interstitial C near the interface of nitrided SiO2 on 4H-SiC(11-20), 2.3 Å into the 4H-SiC from interface 2, bonded to 1 C + 1 N + 1 Si at charge +2, bonded to 4 Si at charge -1 by r²SCAN (remark: one site in one model; the defect moves or rebonds away from this site; its depth differs with its charge; the same calculation in HSE06 missed its lab check) -> transition level above valence band of 4H-SiC (0/-1) 2.53 eV
interstitial C near the interface of Al2O3 on 4H-SiC(0001), 2.8 Å into the amorphous Al2O3 from interface 1, the Si face, (0001), of 4H-SiC against Al2O3, bonded to 1 Al + 2 O at charge +2, bonded to 2 Al + 1 H + 1 O at charge -2 by HSE (remark: one site in one model; its rebonding leaves an atom further out short of a bond; the defect moves or rebonds away from this site; this method missed its lab check) -> transition level above valence band of 4H-SiC (0/-1) 1.87 eV, transition level below conduction band of 4H-SiC (0/-1) 1.27 eV, transition level above valence band of amorphous Al2O3 (0/-1) 3.74 eV, transition level below conduction band of amorphous Al2O3 (0/-1) 1.69 eV